DFT results

Sn2GeSi5 (Cmm2) / DFT (r2SCAN) / conduction-band effective mass: 0.32 mₑ
TlS<sub>3</sub>Cl (R3m) / DFT-PBEsol (remark: doubtful) / conduction-band effective mass: 3.76 mₑ
TlLi<sub>3</sub>I<sub>4</sub> (Cmmm) / MGGAC / conduction-band effective mass: 0.41 mₑ
Cs4AgAuPAs (Cm) / optB88-vdW (remark: doubtful) / conduction-band effective mass: 0.39 mₑ
LuYBa<sub>2</sub>O<sub>5</sub> (P1) / r2SCAN+D3(BJ)-ATM / conduction-band effective mass: 0.55 mₑ
Mg<sub>7</sub>SrO<sub>8</sub> (P3m1) / r2SCAN+D3(BJ) / conduction-band effective mass: 0.37 mₑ
LiNbO3-type TiMgO<sub>3</sub> (R3c) / DFT (r2SCAN) (remark: doubtful) / conduction-band effective mass: 1.92 mₑ
ZrSb<sub>2</sub>O<sub>6</sub>F<sub>2</sub> (P-3m1) / vdW-DF-cx / conduction-band effective mass: 0.42 mₑ
Al<sub>2</sub>InSc<sub>3</sub>N<sub>6</sub> (P3m1) / r2SCAN+SOC / conduction-band effective mass: 0.46 mₑ
NaAu2AlF6 (R-3) / MS-B86bl / conduction-band effective mass: 0.62 mₑ
Cu<sub>4</sub>Na<sub>2</sub>K<sub>2</sub>TeSe<sub>3</sub> (Cm) / DFT (r2SCAN) / conduction-band effective mass: 0.11 mₑ
KClF<sub>6</sub> (R-3) / r2SCAN+D3(BJ) (remark: doubtful) / conduction-band effective mass: 3.04 mₑ
SrSeF6 (C2/m) / DFT-PBEsol (remark: doubtful) / conduction-band effective mass: 1.29 mₑ
Rb<sub>3</sub>Cl<sub>2</sub>Br (P-3m1) / DFT (LDA) / conduction-band effective mass: 0.37 mₑ
Li2TeBr6 (R-3) / TASK (remark: doubtful) / conduction-band effective mass: 1.96 mₑ
SnInI<sub>3</sub> (C2/m) / DFT (LDA) / conduction-band effective mass: 0.30 mₑ
Pb<sub>4</sub>F<sub>4</sub>I<sub>3</sub>Br (I4mm) / r2SCAN+rVV10 / conduction-band effective mass: 0.39 mₑ
In<sub>2</sub>NaI<sub>2</sub>Cl (C2/c) / DFT (r2SCAN) (remark: doubtful) / conduction-band effective mass: 0.41 mₑ
NbScO<sub>4</sub> (F-43m) / r2SCAN+D3(BJ)-ATM / conduction-band effective mass: 1.03 mₑ
SnCr<sub>2</sub>MgO<sub>6</sub> (R3) / r2SCAN+rVV10 / conduction-band effective mass: 1.65 mₑ
GaNaSSe (I2<sub>1</sub>2<sub>1</sub>2<sub>1</sub>) / hybrid DFT (HSE06) / conduction-band effective mass: 0.26 mₑ
HgCd6SeTe6 (R3m) / DFT (r2SCAN) / conduction-band effective mass: 0.06 mₑ
AgAlGeS4 (I-4) / DFT (LDA) / conduction-band effective mass: 0.62 mₑ
Cs$_2$Rb$_3$KAt$_6$ (Cm) / DFT-PBEsol / conduction-band effective mass: 0.27 mₑ
MgSrO<sub>2</sub> (P3<sub>1</sub>21) / hybrid DFT (HSE06) / conduction-band effective mass: 0.40 mₑ
VHfAgO<sub>5</sub> (C2/c) / DFT-PBEsol (remark: doubtful) / conduction-band effective mass: 1.13 mₑ
PbMg<sub>2</sub>GePAs<sub>3</sub> (P1) / WC / conduction-band effective mass: 0.04 mₑ
Ni<sub>3</sub>Ti<sub>2</sub>ZrSi<sub>3</sub> (P3m1) / DFT (r2SCAN) / conduction-band effective mass: 0.86 mₑ
ZnAgCl3 (P-31m) / DFT (r2SCAN) / conduction-band effective mass: 0.35 mₑ
VLiN<sub>2</sub> (I-42d) / hybrid DFT (HSE06) / conduction-band effective mass: 0.58 mₑ
SiGe3C6 (Cm) / DFT (r2SCAN) / conduction-band effective mass: 0.48 mₑ
CsSbSTe (R3m) / GAM / conduction-band effective mass: 0.18 mₑ